Computed values

With DFT (r2SCAN), we obtain for an O atom (bonded to 2 In, 1 Ga and 1 Zn; 2.80 Å from the defect) at interstitial H (charge -1; as H on metal; nearest metals Zn at 1.6 Å, Ga at 2.0 Å, Zn at 2.2 Å, Zn at 2.8 Å and Ga at 2.9 Å) in amorphous InGaZnO4 (cooled at 3 K/ps) (remark: such values missed their lab check; a learned potential made the glass; usually not the lowest form at this charge) a C_Q(¹⁷O) of -2.28 MHz and a η<sub>Q</sub> of 0.85.
Calculations on an O atom (bonded to 2 In and 1 Ga; 2.78 Å from the defect) at an O vacancy holding two H (charge +2; as one H on metal and a hydroxyl; the missing O was bonded to 3 In and 1 Zn; nearest metals In at 1.9 Å, In at 2.3 Å, Zn at 2.6 Å, In at 2.8 Å and In at 3.4 Å) in amorphous In-Ga-Zn oxide (In:Ga:Zn = 10:1:1) with DFT (r2SCAN) (remark: such values missed their lab check; a learned potential made the glass) yield a C_Q(¹⁷O) of 3.98 MHz and a η<sub>Q</sub> of 0.46.